reaction SiH$_{3}$N(CH$_{3}$)$_{2}$* → SiH$_{2}$N(CH$_{3}$)$_{2}$* + H* on Si-terminated PtSi(011) (axes b < a < c) precovered with 17.7 Pt per nm², 1.58 nm² cell
functional: harmonic transition-state theory on r²SCAN+rVV10//rev-vdW-DF2
remark: the same calculation in rev-vdW-DF2 missed its lab check on clean surfaces' barriers; the saddle has no imaginary mode on a rigid slab; may be too fast, as any rise to the separated fragments isn't counted
log10 of the reaction probability per collision from the gas (300 °C): 0.0

elementary step CH$_{3}$OH* → CH$_{2}$OH* + H* on PF$_{3}$-covered Ru(0001) with 2.9 preadsorbed PF$_{3}$ per nm², 1.02 nm² cell
functional: harmonic transition-state theory on rev-vdW-DF2
remark: this method missed its lab check on clean surfaces' barriers; any barrier to entering the layer is left out
log10 of the reaction probability per collision from the gas (300 °C, if the layer doesn't block it): -1.4